formula & case & theory & remark & energy relative to AbBcA BcAaB stacking [meV per unit cell] & distance from the top atomic plane of the lower layer to the bottom atomic plane of the upper layer [Å] \\
\hline
bilayer of α-In2Se3-type Ga2S3 (fourfold side up) on α-In2Se3-type Ga2S3 (fourfold side down) midway between AbBcA BcAaB and AbBcA CaBbC stacking & atomic planes listed from the bottom, A/B/C for anions and a/b/c for cations & optB86b-vdW & not checked against measurements; sensitive to the choice of valence shells & 20.05 & 3.190 \\
bilayer of α-In2Se3-type Ga2Se3 (fourfold side up) on α-In2Se3-type Ga2Se3 (fourfold side down) in AbBcA AbCcA stacking & atomic planes listed from the bottom, A/B/C for anions and a/b/c for cations & rev-vdW-DF2 & not checked against measurements; sensitive to the choice of valence shells & 91.93 & 3.830 \\